loss of one O atom from adsorbed MoO2Br2 to the Mo(110) surface, leaving MoOBr2* and O*, at a silicon precoverage of 10.7 atoms per nm², surface cell area 1.12 nm²; rev-vdW-DF2 (remark: this method missed its lab check on clean surfaces' barriers; an adsorbed state may be short-lived); activation barrier relative to the adsorbed reactant: 0.67 eV
amorphous 1:2:1 indium-gallium-zinc oxide, O atom (bonded to 2 Ga and 1 Zn; 3.21 Å from the defect) at an O vacancy holding two H (charge +2; as one H on metal and a hydroxyl; the missing O was bonded to 2 Ga and 1 Zn; nearest metals Ga at 1.6 Å, Zn at 2.7 Å, Ga at 2.8 Å, Ga at 2.8 Å and Ga at 3.1 Å); r2SCAN (remark: such values missed their lab check; a learned potential made the glass); ¹⁷O C_Q: 5.67 MHz; EFG tensor asymmetry: 0.52
regular Hf atom (as a self-trapping site) near the interface of amorphous HfO2 on amorphous In3GaZn2O8, at a depth of 2.4 Å in amorphous HfO2 from interface 1, 6-fold coordinated by O; r2SCAN (remark: one site in one model; shallow levels aren't counted); charge state stable throughout the band gap of amorphous In3GaZn2O8: 0.00 e
O at the site of a nitrogen dangling bond with three Ga neighbours, near the interface of SiO2 grown on the polar faces of GaN, interface 2 (SiO2 on N-polar GaN(000-1)), 1.1 Å into the GaN; HSE06 (remark: one site in one model); length of the shortest bond formed by the O atom, with Ga, charge state 0: 1.870 Å; IAO charge on the oxygen atom (q = 0): -0.74 e
alpha-Al2O3 (space group R-3c), Cl on O's site next to Zn on Al's site, in its lowest form at each charge; r2SCAN (remark: not checked against measurements); (+/0) defect level above the top of the valence band: 0.18 eV; d(ET − EV)/dp, +1/0 level: -6 meV/GPa; pressure coefficient of the (+1/0) transition level relative to the conduction band, as depth below the CBM: 56 meV/GPa
α-cristobalite SiO2(101) with 4.9 single silanols per nm², band of the C-H stretch of CH3 bonded to Mo (one mode per cell) at the reacting site after the step O-MoCl4* + AlMe3 → O-MoMeCl3* + AlMe2Cl (earlier: MoCl5 binds at O-H and loses Cl as HCl), 1.6 nm² cell; rev-vdW-DF2 (remark: such values missed their lab check in r2SCAN+rVV10; the product may have lower forms); harmonic vibrational wavenumber ν̃: 3016 cm⁻¹
the reaction AlH(CH3)2* + NiCl2* → AlH(CH3)2Cl* + NiCl* on Al-terminated NiAl(100); harmonic transition-state theory on optB88-vdW//rev-vdW-DF2 (remark: the same calculation in rev-vdW-DF2 missed its lab check on barriers); log10 k_fwd (s⁻¹ per site, unit coverages) at 200 °C: 9.1; log10 k_fwd (s⁻¹ per site, unit coverages) at 300 °C: 9.6; log10 k_fwd (s⁻¹ per site, unit coverages) at 400 °C: 10.0
a Si dangling bond (backed by three N) with added SH near the interface of Si3N4 on the polar faces of GaN, 5.1 Å into the amorphous Si3N4 from interface 2, the N face, (000-1), of GaN against Si3N4; r2SCAN (remark: one site in one model; a lower structure may be missing; the passivant also bonds to other atoms; its rebonding leaves an atom further out short of a bond; its depth differs with its charge; the same calculation in HSE06 missed its lab check); Et − Ev (+2/0), GaN: 1.28 eV
protolytic elimination of HCl from In(OH)Cl2 + H2O to form In(OH)2Cl in the gas phase; collision-limit rate theory on ωB97M-V//ωB97X-D3(BJ) (remark: this method missed its lab check on rates; no saddle was found, and the real rate may be far lower); log10 of an upper bound on the high-pressure-limit rate coefficient in cm³ molecule⁻¹ s⁻¹ at 100 °C: -21.0; log10 of an upper bound on the high-pressure-limit rate coefficient in cm³ molecule⁻¹ s⁻¹ at 200 °C: -18.6; log10 of an upper bound on the high-pressure-limit rate coefficient in cm³ molecule⁻¹ s⁻¹ at 300 °C: -17.0; log10 of an upper bound on the high-pressure-limit rate coefficient in cm³ molecule⁻¹ s⁻¹ at 400 °C: -15.9
ordered AlSb0.5As0.5 (space group P-4m2), beryllium-on-aluminum substitution (Be_Al), atomically ordered alloy; r2SCAN+rVV10 with HSE06 band edges (remark: this method missed its lab check); max. stable charge state q: 0.00 e; lowest stable charge state: -1 e
reaction Ru(hfac)2(CO)2* → Ru(hfac)(CO)2* + hfac* on Ru(0001) precovered with 0.6 hfac per nm², 1.59 nm² cell, hfac: hexafluoroacetylacetonate; RPBE//rev-vdW-DF2 (remark: an adsorbed state may be short-lived; DFT didn't follow the whole path; the reactant is unbound in this method, so this means little); activation barrier relative to the adsorbed reactant: 0.02 eV
the reaction Al(CH3CH(CH2)CH3)3* → Al(CH3CH(CH2)CH3)2* + CH3CH(CH2)CH3* on Al/Sc-terminated Al3Sc(111) precovered with 6.9 Cl per nm², 2.03 nm² cell; harmonic transition-state theory on rev-vdW-DF2 (remark: this method missed its lab check on clean surfaces' barriers; the layer rearranges into a higher form than its reference, and a lower one may exist; may be too fast, as any rise to the separated fragments isn't counted); decadic logarithm of the forward rate coefficient in s⁻¹ at 200 °C: 3.9; decadic logarithm of the forward rate coefficient in s⁻¹ at 300 °C: 5.4; decadic logarithm of the forward rate coefficient in s⁻¹ at 400 °C: 6.5
amorphous InGaZnO4 with 6.9 OH/nm², band of the O-H stretch of hydrogen-bonded OH bonded to Al, Ga and In (one mode per cell) at the reacting site after the step O-H* + O-AlMe2* → (O)2AlMe* + CH4 (earlier: AlMe3 monomer binds at O-H and loses Me as CH4), cell area 1.2 nm²; PBEsol (remark: not checked against measurements; one small patch, and a learned potential made the glass; another conformer than in r2SCAN+rVV10; the product may have lower forms); IR intensity per cell with the field normal to the surface: 0.1 km/mol
Ag at the Rh(111)/TiN(111) coincidence interface with Ti-terminated TiN, solute coverage 1 atom per 1.00 nm², 16:13 coincidence cell, 13.9° rotation, TiN strained -0.4% and -0.4%; RPBE (remark: the same calculation in r2SCAN missed its lab check; an idealized interface, with no sites tried inside the TiN; the conductor would break within itself first); Rice-Wang embrittlement energy per solute atom, signed negative for embrittlers and positive for cohesion enhancers, solute ending up on the TiN fracture surface: -1.24 eV
wurtzite AlN (space group P63mc), Ti on Al's site next to Zn on Al's site, charge +1, spin 1/2, about Cs symmetry, nucleus: N with 4 Al at 1.89 to 1.90 Å, 2.93 Å from the atom with the most spin; HSE06; ¹⁴N Fermi contact hyperfine constant: 2.79 MHz; axial part b of the ¹⁴N hyperfine interaction (A∥ = a_iso + 2b): 2.74 MHz; ¹⁴N nuclear quadrupole coupling constant: 0.34 MHz; asymmetry parameter of the electric-field-gradient (EFG) tensor: 0.12; net unpaired spin inside the atomic Voronoi polyhedron: 0.048 electrons; PAW-sphere s spin population of the atom: 0.002 electrons
one Sb atom filling a single Si vacancy 3.4 Å beneath the Si/Ti-terminated (210) facet of TiSi, axes labelled so that b < c < a; r2SCAN+rVV10 on rescaled rev-vdW-DF2 geometries (remark: the same calculation in rev-vdW-DF2 missed its lab check on pure metals); substitution energy E_sub with SbH3 gas minus 3/2 H2 as the Sb reservoir and solid Si as the Si reservoir: 0.62 eV; energy of the impurity at this site relative to the same kind of site 5.0 Å deep (negative means more stable here): 0.08 eV
Cu(hfac)2 adsorbed on Al/Cu-terminated η2-CuAl(001) (axes b < c < a), hfac: hexafluoroacetylacetonate; rev-vdW-DF2 (remark: this method missed its lab check); adsorption energy, with more negative values meaning stronger binding: -5.24 eV; formation energy relative to Cu(s), H2O(g), CH4(g), HF(g) and H2(g): 15.31 eV
bare monoclinic ZrO2(-111), reaction SiCl3* → SiCl2* + Cl* (further dissociation; following Si2Cl6 → SiCl3* + SiCl3*; the grafted Si is bonded to one O of the surface; SiCl3 = trichlorosilyl), 1.33 nm² cell; rev-vdW-DF2//r2SCAN+rVV10 (remark: not checked against measurements; the saddle covers only part of the step); activation energy: 0.76 eV; activation energy for the back reaction: 0.83 eV
planar-constrained hexagonal h-GaN with 8.33% of the cations replaced by Ca and 8.33% by Zr, εxx = εyy = 0% referred to the wurtzite phase's (0001) plane, one SQS realization, Ga40Ca4Zr4N48; r2SCAN (remark: not checked against measurements); ΔE relative to the wurtzite film: 431.4 meV per formula unit
Ge(111), with one H on each top Ge atom, etch step (*Ge)GeH2F → *GeH + GeHF(g) (GeHF leaving), 1.25 nm² cell; HSE06-D3(BJ)//r2SCAN+rVV10 (remark: its k-points omit Γ, so the gap may be too wide); theoretical thin-slab bandgap (before the etch step, surface states included): 1.82 eV; slab valence band maximum (VBM) including surface states, relative to vacuum, before reaction: -5.00 eV; LUMO level of the slab before the etch step (E_vac = 0): -3.18 eV; theoretical electronic gap of the thin slab model at the TS geometry, counting surface states: 1.73 eV; theoretical thin-slab E_gap incl. surface states after reaction and desorption of any volatile product: 1.82 eV; vacuum-aligned highest occupied level of the product slab, free of gaseous products: -4.87 eV
aqueous reaction SiF3-N(SiH3)2 + F⁻ (Si–N cleavage, SiN_x cluster model), 2 added explicit waters, c(etchant) = 1 mol/L, along the associative path; r2SCAN-D4/SMD//B3LYP-D4 (remark: this method missed its lab check; the change with temperature is unreliable; ωB97M-V's Si-N barriers are far below those from measured etch rates); common logarithm of the transition-state theory (TST) rate per bond per second in 1 molar etchant at 80 °C: 6.6
V atom dissolved interstitially in amorphous Zr41Si11N48, inserted into the largest voids, then relaxed, average over sites; PBEsol on r2SCAN geometries (remark: the same calculation in r2SCAN missed its lab check; a learned potential made the glass; single hops understate the barrier to diffusion); migration barrier of the lowest-energy single hop, relative to its starting site: 1.33 eV; saddle-point solution energy of the lowest-barrier hop vs. bulk V: 1.26 eV
Ir(111) (clean), band of the skeletal bend at CH bonded to two C and Ir (the 2nd highest in wavenumber of 3 such; 2 modes per cell) at the reacting site before the step C5H5* + H* → CpH (earlier: CpH dissociates at a bond to H), cell area 1.0 nm²; PBEsol (remark: not checked against measurements); IR intensity per cell with the field normal to the surface: 0.1 km/mol
ordered Mg0.125Zn0.875Se (space group F-43m), tellurium-on-selenium substitution (Te_Se), site 16e of an ordered alloy, 4 Zn neighbours, ⟨d⟩ = 2.47 Å, most favourable growth regime, elemental-referenced chemical potentials of 0 eV (Te) and -0.56 eV (Se); r2SCAN with HSE06 band edges (remark: not checked against measurements); defect formation energy ΔHD,q (q = 0, EF = EV): 0.11 eV; energy of defect formation with the Fermi level at the gap centre: 0.11 eV